Computed values

| formula | space group | system | theory | remark | result |
|---|---|---|---|---|---|
| SrAuO$_{2}$ | C2/m, #12 | [010] axis strained uniaxially by -1.5% | HSE06 | - | distance from strontium to the furthest atom in its first coordination sphere 2.584 Å; mean transverse strain ε$_{trans}$ 0.347 % |
| C$_{4}$H$_{12}$I$_{4}$N$_{2}$ | P$\bar{1}$, #2 | external pressure of 8 GPa | PBEsol | without LO-TO splitting | highest Γ-point phonon frequency 3057 cm⁻¹ |
| SrMg$_{2}$Ag | Cmcm, #63 | - | LDA | doubtful: the k-mesh, or the interpolation on it, may be too coarse | density of states within about 0.2 eV of the Fermi energy 0.569 states/eV per atom |
| Al5 As7 Ga1 In1 | R3m | cell parameters taken from InGaAl5P7 | r²SCAN | - | isotropic shear modulus μ (Hill approximation) 42.03 GPa; E$_{Hill}$ 112.0 GPa; c$_{11}$ 177.8 GPa; c$_{12}$ 82.91 GPa; c$_{13}$ 72.80 GPa |
| cubic BaNbO$_{3}$ | - | biaxial ε$_{∥}$ = -0.5%, (111) plane | PBEsol | - | density of states within about 0.2 eV of the Fermi energy 0.244 states/eV per atom; strain energy per atom 0.685 meV atom⁻¹; mean in-plane stress (negative in compression) -1.514 GPa |
| ZrVFe3Co | R3m | on the lattice of ZrNbFe3Co | PBEsol | doubtful | density of states within about 0.4 eV of the Fermi energy 1.287 states/eV per atom; highest spin moment of any atom 1.514 μ_B |
| TiVGe | I4/mmm, #139 | - | LDA | - | density of states within about 0.2 eV of the Fermi energy 0.580 states/eV per atom |
| BaSc2FeO6 | R-3 | - | r²SCAN | doubtful | density of states within about 0.2 eV of the Fermi energy 0.454 states/eV per atom; spin polarisation near the Fermi level 100 % |
| C4H12Br4FeP | F-43m | - | HISS | - | net magnetization 0.23 μB per atom |
| Sc$_{9}$Al$_{3}$O$_{2}$ | P$\bar{3}$m1, #164 | [11$\bar{2}$0] axis strained uniaxially by -2.4% | r²SCAN | doubtful: the average over energy may be far from the value at the Fermi level itself, and can even change the other way | density of states within about 0.4 eV of the Fermi energy 0.839 states/eV per atom |
| PrNiSi | I4$_{1}$md, #109 | - | HISS | - | atomic volume 19.4 Å³ per atom |
| SrAlB2O6 | R-3 | at 8 GPa | PBEsol | - | calculated energy gap 0.00 eV |
| SbAlI$_{6}$ | C2/m, #12 | - | HSE06+D3 | doubtful | hole eff. mass (directional harmonic avg.) 1.839 mₑ |
| BaPdZn3 | Pm-3m | - | PBEsol | - | density of states within about 0.2 eV of the Fermi energy 0.552 states/eV per atom |
| Hf$_{6}$VSb$_{2}$ | P$\bar{6}$2m, #189 | external pressure of 1.5 GPa | r²SCAN | - | density of states within about 0.2 eV of the Fermi energy 0.726 states/eV per atom |
| La4SbP2Se | P2/m | - | LDA | doubtful: it includes the strain energy of another functional's geometry | formation energy -1.63 eV atom⁻¹ |
| PbSe$_{2}$ | Pbcn, #60 | - | PBE0 | doubtful | imaginary refractive index (589 nm) 0.698 |
| γ-MoC | - | [1$\bar{1}$00] axis strained uniaxially by -2% | HSE06 | - | density of states within about 0.2 eV of the Fermi energy 0.152 states/eV per atom; Fermi-surface average of v$_{F}$ 6.330 10⁵ m/s |
| FeRuPt4Ni4 | P4mm | - | r²SCAN | - | atomic volume 13.0 Å³ per atom |
| NaBa2O6At | Fm-3m | -3.6% uniaxial strain along [001] | PBEsol | - | calculated direct band gap 1.079 eV |
| ErOF | Cmme | - | WC | - | net magnetization 0.00 μB per atom |
| Mn3O | P6322 | - | PBEsol | not the ground state | atomic volume 9.7 Å³ per atom |
| Ca2GaSe4 | P21/c | on the lattice of Ba2GaSe4 | PBEsol | - | lowest q = 0 optical phonon frequency ν$_{opt}$ (minus sign if imaginary) 18.69 cm⁻¹ |
| SrCuNiP$_{2}$ | F222, #22 | I$\bar{4}$m2 ordering | PBEsol+DMFT | - | calculated energy gap 0.00 eV |